First-principles data

* Ru(0001), with a full layer of H in fcc hollows, surface Ru atom (bonded to 2 H and 9 Ru; level with the adsorbate-free surface's top heavy atom) beside reacted CF (turned into CHF (with H from the slab, on Ru)), coverage 0.99 per nm²: PBEsol ΔSCF on r2SCAN+rVV10 geometries (remark: its lab check passed, but had no case like this; other products may be lower) EB(Ru 3d5/2) (EF = 0, calibrated to one experimental line) 279.82 eV, Ru 3d5/2 binding energy shift relative to the substrate peak -0.18 eV